Bi-substituted Ge (Fd-3m, dopant site fraction 3.12%, dopant density 1.4×10²¹ cm⁻³), periodic dopants in charge state q = 0, undoped lattice parameters from r2SCAN, w/o SOC, CB edge taken as Ec(L) by r²SCAN (remark: not checked against measurements) -> carrier group velocity at the Fermi surface divided by that of the pristine host band, corrected for the array's zone folding 1.01, Bloch character of the unfolded band at the Fermi energy 85 %, Bi-projected weight of the band at EF 8.3 %, fraction of the band on the replaced host atom prior to doping, at the Fermi surface 3.1 %